DFT results

| crystal | symmetry | method | electronic DOS in a window of about ±0.4 eV centered on the Fermi energy [states/eV per atom] |
|---|---|---|---|
| AgKCsF5 | Pmmm, no. 47 | DFT-r2SCAN | 0.429 |